DFT results

H_i in amorphous Ga$_2$O$_3$, model 4 (180 atoms/cell) by DD-PBE0 + transition-state theory with r²SCAN prefactors (remark: a learned potential made the glass; the activation energy is too high, to judge by measurements) => log10 of the diffusivity's Arrhenius prefactor in cm²/s (charge +1, 100 to 400 °C) -1.7